Simulation summary

Calculations on the 180° domain wall on (10-10) in wurtzite ZnS (the zigzag inversion boundary IDB*, at -4% biaxial strain across the polar axis) with HSE06 on r²SCAN+rVV10 geometries (remark: not checked against measurements) yield a wall energy of 182.5 mJ/m² and a barrier for the whole wall to move one step of 322.5 mJ/m². With r²SCAN on r²SCAN+rVV10 geometries, we obtain for the (21-30)-oriented 180° domain wall in Al$_{0.750}$Y$_{0.250}$N with the wurtzite structure (an IDB* with a kink every 2½ cells, whose step moves those kinks, one random arrangement of 216 sites) (remark: not checked against measurements; a lower form on the path isn't counted) a wall energy of 215 mJ/m². With PBEsol on r²SCAN+rVV10 geometries, we obtain for the (10-10)-oriented 180° domain wall in Al$_{0.833}$B$_{0.167}$N with the wurtzite structure (the zigzag inversion boundary IDB*, one random arrangement of 216 sites) (remark: not checked against measurements) a wall energy of 249 mJ/m² and a mean barrier for the wall to move one step, held flat of 445 mJ/m². Calculations on the 180° domain wall on (100) in tetragonal PbTiO3 (at +1% biaxial strain across the polar axis) with HSE06 on r²SCAN+rVV10 geometries (remark: not checked against measurements) yield a wall energy of 188.4 mJ/m². With r²SCAN+rVV10, we obtain for the (11-20)-oriented 180° domain wall in Ga$_{0.567}$Sc$_{0.433}$N with the wurtzite structure (the armchair inversion boundary, one random arrangement of 240 sites) (remark: not checked against measurements) a wall energy of 221 mJ/m² and a mean barrier for the wall to move one step, held flat of 141 mJ/m². With r²SCAN+rVV10, we obtain for the 180° domain wall on (010) in polar orthorhombic (Pca21) ZrO2 (with the tetragonal pattern reversed and the polar layers in register, which is locally Pbca, at -1% biaxial strain across the polar axis) (remark: not checked against measurements) a wall energy of -41.8 mJ/m², a barrier for the whole wall to move one step (with oxygen crossing the cation plane) of 171.0 mJ/m², a change in polarization across the wall (with oxygen crossing the cation plane) of 130.8 μC/cm² and an expansion across the wall of -4 pm. With r²SCAN+rVV10, we obtain for the (11-20)-oriented 180° domain wall in Zn$_{0.667}$Mg$_{0.333}$O with the wurtzite structure (the armchair inversion boundary, one random arrangement of 240 sites) (remark: not checked against measurements) a wall energy of 196 mJ/m² and a mean barrier for the wall to move one step, held flat of 119 mJ/m². With r²SCAN, we obtain for a 180° domain wall of (010) orientation in Hf$_{0.5}$Zr$_{0.5}$O$_{2}$ in its polar orthorhombic Pca2_1 structure (with the tetragonal pattern reversed and the polar layers in register, which is locally Pbca, cations ordered in planes that alternate along c, at -3% biaxial strain across the polar axis) (remark: not checked against measurements; a lower form on the path isn't counted) a wall energy of -81.8 mJ/m² and a barrier for the whole wall to move one step (with oxygen crossing the cation plane) of 167.8 mJ/m².